Within HSE06 (partly with r2SCAN force constants) + T-matrix and Boltzmann transport, Zn on C's site in 4H-SiC in P63mc (4H polytype, hexagonal (h) C site, neutral, 2 unpaired electrons, averaged over directions) (remark: the same calculation in r2SCAN missed its lab check; leaves out scattering by the defect's spin or reorientation; may not be converged in the phonon mesh; rough, as it's largely extrapolated to long waves; from a small supercell, whose images affect the defect strongly) is found to have a κL at 300 K with 1 × 10²¹ defects/cm³ of 47.8 W/(m·K).

Within PBEsol (partly with r2SCAN force constants) + T-matrix and Boltzmann transport, the Na_Al defect in B3 AlP ([defect] = 1×10²⁰ cm⁻³, q = -2, ignoring scattering from mobile carriers) (remark: the same calculation in r2SCAN missed its lab check on dopants that give free carriers) is found to have a κL (300 K, defect mass perturbation only) of 81.9 W/(m·K).

Interstitial Fe in C in Fd-3m (charge -2, no free-carrier scattering) was studied in HSE06 (partly with r2SCAN force constants) + T-matrix and Boltzmann transport (remark: the same calculation in r2SCAN missed its lab check on dopants that give free carriers; from a small supercell, whose images affect the defect strongly), where its lattice thermal conductivity at 300 K for a defect concentration of 1 × 10¹⁷ cm⁻³ equals 2580 W/(m·K), its phonon heat conductivity for 1 × 10¹⁸ defects per cubic centimetre at 300 K equals 2300 W/(m·K), its lattice heat conductivity for 1 × 10¹⁹ defects per cubic centimeter at 300 K equals 1330 W/(m·K) and its lattice thermal conductivity κL (300 K, 1e20 defects/cm³) equals 463 W/(m·K).

Within r2SCAN + T-matrix and Boltzmann transport, the Hf_Ga defect in β-Ga2O3 in No. 12 (octahedral Ga site, +1 charge state, phonon-carrier scattering neglected, defect concentration 1×10²⁰ cm⁻³, lattice parameters b < c < a) (remark: this method missed its lab check on dopants that give free carriers; the defect's scattering is probably a little low) is found to have a lattice thermal conductivity along the a axis at 300 K of 11.4 W/(m·K), a lattice thermal conductivity along the b axis at 300 K of 18.3 W/(m·K) and a lattice thermal conductivity κL along c* at 300 K of 14.4 W/(m·K).

The Co_Ga defect in zinc-blende GaP in No. 216 (charge state -1, 3 unpaired electrons, free-carrier scattering neglected) was studied in r2SCAN + T-matrix and Boltzmann transport (remark: this method missed its lab check on dopants that give free carriers; the defect's scattering is probably a little low; leaves out scattering by the defect's spin or reorientation; the change in the bonds probably reaches beyond the atoms calculated), where its lattice thermal conductivity at 300 K for a defect concentration of 1 × 10¹⁷ cm⁻³ equals 104 W/(m·K), its phonon heat conductivity for 1 × 10¹⁸ defects per cubic centimetre at 300 K equals 104 W/(m·K), its lattice heat conductivity for 1 × 10¹⁹ defects per cubic centimeter at 300 K equals 102 W/(m·K), its lattice thermal conductivity κL (300 K, 1e20 defects/cm³) equals 86.4 W/(m·K) and its κL at 300 K with 1 × 10²¹ defects/cm³ equals 45.9 W/(m·K).

Within PBEsol (partly with r2SCAN force constants) + T-matrix and Boltzmann transport, the Ta_B defect in zinc-blende BP (defect charge +2, Ta in a relaxed off-site position, scattering by free carriers excluded) (remark: the same calculation in r2SCAN missed its lab check on dopants that give free carriers; from a small supercell, whose images affect the defect strongly) is found to have a lattice thermal conductivity at 300 K for a defect concentration of 1 × 10¹⁷ cm⁻³ of 485 W/(m·K), a phonon heat conductivity for 1 × 10¹⁸ defects per cubic centimetre at 300 K of 431 W/(m·K), a lattice heat conductivity for 1 × 10¹⁹ defects per cubic centimeter at 300 K of 276 W/(m·K) and a lattice thermal conductivity κL (300 K, 1e20 defects/cm³) of 96.9 W/(m·K).

Within HSE06 (partly with r2SCAN force constants) + T-matrix and Boltzmann transport, the H_i defect in cubic BN ([defect] = 1×10²⁰ cm⁻³, q = -1, ignoring scattering from mobile carriers) (remark: the same calculation in r2SCAN missed its lab check on dopants that give free carriers; the defect's scattering is probably a little low) is found to have a lattice contribution to thermal conductivity at 300 K including boundary scattering with Lb = 20 nm of 57.8 W/(m·K), a lattice contribution to thermal conductivity at 300 K including boundary scattering with Lb = 100 nm of 142 W/(m·K) and a lattice contribution to thermal conductivity at 300 K including boundary scattering with Lb = 1000 nm of 273 W/(m·K).

Interstitial H in wurtzite GaN in P63mc (charge -1, no free-carrier scattering, 1e20 defects/cm³, averaged over directions) was studied in r2SCAN + T-matrix and Boltzmann transport (remark: this method missed its lab check on dopants that give free carriers; the defect's scattering is probably a little low), where its lattice contribution to thermal conductivity at 300 K including boundary scattering with Lb = 20 nm equals 18.1 W/(m·K), its lattice contribution to thermal conductivity at 300 K including boundary scattering with Lb = 100 nm equals 44.3 W/(m·K) and its lattice contribution to thermal conductivity at 300 K including boundary scattering with Lb = 1000 nm equals 92.3 W/(m·K).

The As_Sn defect in rutile SnO2 (q = +1, without phonon-carrier scattering, orientational average) was studied in HSE06 (partly with r2SCAN force constants) + T-matrix and Boltzmann transport (remark: the same calculation in r2SCAN missed its lab check on dopants that give free carriers; the defect's scattering is probably a little low), where its lattice thermal conductivity at 300 K for a defect concentration of 1 × 10¹⁷ cm⁻³ equals 47.7 W/(m·K), its phonon heat conductivity for 1 × 10¹⁸ defects per cubic centimetre at 300 K equals 47.6 W/(m·K), its lattice heat conductivity for 1 × 10¹⁹ defects per cubic centimeter at 300 K equals 46.8 W/(m·K), its lattice thermal conductivity κL (300 K, 1e20 defects/cm³) equals 40.9 W/(m·K) and its κL at 300 K with 1 × 10²¹ defects/cm³ equals 24.2 W/(m·K).

The C_i defect in w-AlN (q = -2, without phonon-carrier scattering, orientational average) was studied in PBEsol (partly with r2SCAN force constants) + T-matrix and Boltzmann transport (remark: the same calculation in r2SCAN missed its lab check on dopants that give free carriers; the defect's scattering is probably a little low; from a small supercell, whose images affect the defect strongly), where its lattice thermal conductivity at 300 K for a defect concentration of 1 × 10¹⁷ cm⁻³ equals 312 W/(m·K), its phonon heat conductivity for 1 × 10¹⁸ defects per cubic centimetre at 300 K equals 305 W/(m·K), its lattice heat conductivity for 1 × 10¹⁹ defects per cubic centimeter at 300 K equals 253 W/(m·K), its lattice thermal conductivity κL (300 K, 1e20 defects/cm³) equals 125 W/(m·K) and its κL at 300 K with 1 × 10²¹ defects/cm³ equals 39.2 W/(m·K).

Within r2SCAN + T-matrix and Boltzmann transport, the Li_i defect in diamond cubic Si (+1 charge state, excluding phonon scattering by free carriers) (remark: this method missed its lab check on dopants that give free carriers) is found to have a lattice thermal conductivity at 300 K for a defect concentration of 1 × 10¹⁷ cm⁻³ of 165 W/(m·K), a phonon heat conductivity for 1 × 10¹⁸ defects per cubic centimetre at 300 K of 164 W/(m·K), a lattice heat conductivity for 1 × 10¹⁹ defects per cubic centimeter at 300 K of 161 W/(m·K), a lattice thermal conductivity κL (300 K, 1e20 defects/cm³) of 138 W/(m·K) and a κL at 300 K with 1 × 10²¹ defects/cm³ of 88.4 W/(m·K).

Within r2SCAN + T-matrix and Boltzmann transport, the F_P defect in zinc-blende InP in No. 216 (defect charge +2, F in a relaxed off-site position, scattering by free carriers excluded) (remark: this method missed its lab check on dopants that give free carriers; the defect's scattering is probably a little low; rough, as it's largely extrapolated to long waves; rough, as a distortion around the defect is nearly unstable) is found to have a κL at 300 K with 1 × 10²¹ defects/cm³ of 4.58 W/(m·K).